HBr-covered AlN(10-10) (2.2 HBr/nm², initially bare), reaction HBr(g) → HBr(surface, split or whole), in-plane supercell area: 0.93 nm2
functional: r2SCAN+rVV10
remark: not checked against measurements
mean reaction energy (from zero up to this coverage): -3.72 eV
mean reaction energy (from 1.1 per nm² up to this coverage): -3.93 eV

initially bare Mo(110), after adsorbing 4.8 N per nm², reaction 1/2 N2(g) → N(surface), 0.84 nm² cell
functional: r2SCAN+rVV10
remark: this method missed its lab check
mean reaction energy (from zero up to this coverage): -2.02 eV
mean reaction energy (from 3.6 per nm² up to this coverage): -1.92 eV

H-capped Si(100)-(2×1) dimer surface, one H per dimer atom, after F substitution of 5.1 H per square nanometre, reaction H(surface) + 1/2 F2(g) → F(surface) + 1/2 H2(g), in-plane supercell area: 1.18 nm2
functional: RPBE//r2SCAN+rVV10
remark: r2SCAN+rVV10 missed its lab check on metals
mean reaction energy (from zero up to this coverage): -3.52 eV

Cl/Cu(100) with 7.9 Cl atoms nm⁻² adsorbed on the originally clean surface, reaction Cl(g) → Cl(surface), in-plane supercell area: 1.01 nm2
functional: RPBE//r2SCAN+rVV10
remark: r2SCAN+rVV10 missed its lab check
mean reaction energy (from zero up to this coverage): -2.83 eV

initially bare Si0.5Ge0.5(100), with buckled dimers (p(2×2)), after adsorbing 1.6 F per nm², reaction F(g) → F(surface), in-plane supercell area: 1.23 nm2
functional: rev-vdW-DF2//r2SCAN+rVV10
remark: r2SCAN+rVV10 missed its lab check on metals; one random arrangement of the alloy
mean reaction energy (from zero up to this coverage): -5.51 eV

α-cristobalite SiO2(101) with 4.9 single silanols per nm², after replacing 4.9 OH per nm² by Cl, reaction OH(surface) + HCl(g) → Cl(surface) + H2O(g), 1.63 nm² cell
functional: r2SCAN+rVV10
remark: not checked against measurements
mean reaction energy (from zero up to this coverage): 0.19 eV
mean reaction energy (from 3.7 per nm² up to this coverage): 0.21 eV

HfO2(-111) in the monoclinic phase, hydroxylated, with 2.3 atop and 2.3 bridge-site OH per nm² and 0.8 OH per nm² exchanged for Cl, reaction OH(surface) + 1/2 Cl2(g) → Cl(surface) + 1/2 O2(g) + 1/2 H2(g), in-plane supercell area: 1.31 nm2
functional: r2SCAN+rVV10
remark: not checked against measurements
mean reaction energy (from zero up to this coverage): 0.96 eV

initially bare Al(111), after adsorbing 10.9 Cl per nm², reaction HCl(g) → Cl(surface) + 1/2 H2(g), 0.83 nm² cell
functional: RPBE//r2SCAN+rVV10
remark: r2SCAN+rVV10 missed its lab check; a rebuilt layer, which a real surface needn't reach
mean reaction energy (from zero up to this coverage): -0.97 eV